Calculated properties

SnSi$_{5}$ in No. 44; PBEsol; lowest optical phonon at the zone centre (negative if imaginary): 85.94 cm⁻¹; mean lattice thermal conductivity at 300 K: 36.91 W/(m K); mean lattice thermal conductivity at 300 K with a single isotope of each element: 39.67 W/(m K)
K$_{2}$AgSbO$_{4}$ in No. 82; r²SCAN+D3(BJ); lowest optical phonon at the zone centre (negative if imaginary): -33.78 cm⁻¹
Sr$_{4}$SnS$_{5}$ in No. 166; HSE06; computed band gap: 2.44 eV
InSnSb$_{2}$ in No. 65, on the lattice of AuSnSb2; r2SCAN; density of states within about 0.2 eV of the Fermi level: 0.519 states/eV per atom
BeSiSb$_{2}$ in No. 122; r2SCAN; electron effective mass: 0.30 electron masses
Mg$_{4}$Au$_{3}$Ga in No. 123; r2SCAN (remark: doubtful: the k-mesh, or the interpolation on it, may be too coarse); lattice constant a: 3.279 Å; lattice constant c: 13.23 Å
Ag$_{3}$NbS$_{4}$ in No. 215; PBEsol (remark: doubtful); mean lattice thermal conductivity at 300 K: 3.965 W/(m K); mean lattice thermal conductivity at 300 K with a single isotope of each element: 3.982 W/(m K)
HfIrSb in No. 216, on the lattice of TiIrSb; DD-RSH-CAM; computed band gap: 2.11 eV